Computed values

| Compound | Symmetry | Functional | Remark | net magnetization [μB per atom] |
|---|---|---|---|---|
| SmBa2SbO6 | #225 | r²SCAN | 4f moments left out | 0.00 |
| RuMnTe4 | #10 | r²SCAN | - | 0.00 |
| FeCu2S3 | #62 | r²SCAN | - | 0.00 |
| TaBiLi2O6 | #146 | r²SCAN+rVV10 | - | 0.00 |